Simulation summary

| compound | symmetry | system | method | theoretical band gap [eV] |
|---|---|---|---|---|
| Sc₆S₂Se₂Te₅ | C2/m | - | HISS | 1.44 |
| In₃P₂As | C2/m | - | HSE12 | 1.22 |
| Cs₆Te₂SeS | P3 | - | DD-PBE0 | 3.40 |
| CdIn2SiN4 | I-42m | at 10 GPa | GW (G0W0 from HSE06) | 2.09 |
| Ga₂BP₃ | Cmc2₁ | - | DFT-HSE06 | 1.87 |
| CsY₂TlSe₄ | P6̄m2 | +1% uniaxial strain along [0001], other dimensions held | DFT-HSE06 | 2.39 |
| Hf₂Ti₂O | P4/mmm | on the lattice of Hf2Zr2O | LAK | 0.00 |
| Ba2YO4 | I4/mmm | on the lattice of Ba2InO4 | AM05 | 0.00 |